First-principles data

Within GFN1-xTB (tight binding), the tungsten molybdenum sulfide WMoS4 (No. 187) (P-6m2 site ordering, fraction of unlike pairs = 0%) (remark: doubtful: it relaxed to a cell whose proportions differ from the given one's by over 8%) is found to have a volume of 17 Å³ per atom.
Rb2Au2SeS5 (No. 5) was studied in OFR2, where its theoretical smallest direct gap equals 1.895 eV.
Within r2SCAN meta-GGA, Zr5Pt4Au (P4/mmm) is found to have a density of 13.01 g/cm³, a mean distance to the nearest neighbour of 2.922 Å, a lattice constant a of 3.009 Å, a lattice constant c of 20.21 Å and a mean distance from the Zr site to its 12 nearest neighbours of 2.960 Å.
the rubidium yttrium indium chloride RbYIn2Cl6 (No. 146) was studied in GW (G0W0@r2SCAN), where its theoretical band gap equals 6.0 eV.